Computed values

At the PBEsol level, SrAuZn2Sn (Imm2) shows a mean atomic volume of 22 Å³ per atom.
According to MACE-MPA-0 (machine-learned potential), Zn2SSe (P-4m2, No. 115) (under an applied pressure of 3 GPa) (remark: without LO-TO splitting) has a highest phonon wavenumber at q = 0 (without LO–TO splitting) of 316 1/cm.
At the PET-OMAD-S (machine-learned potential) level, SrAgI5Br (P1, No. 1) shows a mean atomic volume of 40 Å³ per atom.
According to MS0, Ca2Cu2SiGe (P-6m2, No. 187) has an average DOS within approximately ±0.2 eV of the Fermi level of 0.691 states/eV per atom.
According to HSE06, Al3B2NP4 (R3m, No. 160) (in the Ga3B2NP4 lattice) has a calculated bandgap of 0.9 eV.
According to OFR2, Li3AgCl4 (I-42m, No. 121) has a mean atomic volume of 21 Å³ per atom.
At the PBEsol+DMFT level, CaCoMnGe2 (I-4m2, No. 119) (biaxially strained by +1% in the (001) plane) shows a maximum PM-phase persistent d-shell moment of 2.266 Bohr magnetons and a max. d-shell μ_inst of 2.797 Bohr magnetons.
According to LDA, CrAg3Se4 (P-43m, No. 215) (remark: doubtful) has a lowest ω_opt(Γ) (< 0 if imaginary) of -154.8 1/cm.
According to PBEsol, CaRuCdH6 (Cm, No. 8) has a ΔEf of -0.4 eV atom⁻¹.
According to PBEsol, HgZn4S5 (I-4, No. 82) (ε_biax = +1.6% in the (001) plane, all other strains zero) (remark: without LO-TO splitting) has a highest phonon wavenumber at q = 0 (without LO–TO splitting) of 310 1/cm.
According to PBEsol, TiNiAl4 (Amm2, No. 38) has a lowest ω_opt(Γ) (< 0 if imaginary) of 126.9 1/cm, an EPC constant λ of 0.323 and an electron MFP at 300 K of 6.178 nm.
According to BEEF-vdW, Ta2HfW5 (P-4m2, No. 115) has an average DOS within approximately ±0.2 eV of the Fermi level of 0.764 states/eV per atom.
According to r2SCAN+SOC, AgMgSn (I4mm, No. 107) (in the AgInSn lattice) has an average DOS within approximately ±0.2 eV of the Fermi level of 0.358 states/eV per atom.
At the WC level, HfNbTi2N2 (Pm, No. 6) (remark: doubtful: it includes the strain energy of another functional's geometry) shows a ΔEf of -1.3 eV atom⁻¹.
According to r2SCAN+D3(BJ)-ATM, Y3PdAg2 (P4/mmm, No. 123) (in the Sc3PdAg2 lattice) has an average DOS within approximately ±0.2 eV of the Fermi level of 0.648 states/eV per atom.
According to HSE06, Hf8CuRuRh2 (I4/mmm, No. 139) has an average DOS within approximately ±0.4 eV of the Fermi level of 0.529 states/eV per atom.
At the r²SCAN level, wurtzite CdSe (P63mc) (remark: doubtful: it includes the strain energy of another functional's geometry) shows an energy difference ΔE with respect to the zincblende phase of -0.020 meV per atom.
At the SCAN level, Be2CuScTe4 (I-42m, No. 121) shows a calculated bandgap of 1.3 eV.
At the PBEsol level, Ca3MgCu2 (P4/mmm, No. 123) (biaxially strained by -0.5% in the (100) plane) shows a mean atomic volume of 24 Å³ per atom.
According to PET-MAD-S 1.6 (machine-learned potential), Sr2Rh3Zn (R-3m) (remark: without LO-TO splitting) has a highest phonon wavenumber at q = 0 (without LO–TO splitting) of 214 1/cm.
At the SCAN level, B2 RuSi shows an average DOS within approximately ±0.2 eV of the Fermi level of 0.095 states/eV per atom.
According to HSEsol, LaAl2In3Te6 (Cm, No. 8) (remark: doubtful: it includes the strain energy of another functional's geometry) has an energy relative to the composition-weighted average of LaInTe2 and AlInTe2 in their R3m forms of 45.52 meV per atom.
According to MACE-MPA-0 (machine-learned potential), PdP2O6 (Pmna, No. 53) (uniaxially strained by -1.5% along [100]) (remark: without LO-TO splitting) has a highest phonon wavenumber at q = 0 (without LO–TO splitting) of 1121 1/cm.
At the HSE06 level, CaHfIr2Al (I-4m2, No. 119) shows an average DOS within approximately ±0.2 eV of the Fermi level of 0.372 states/eV per atom.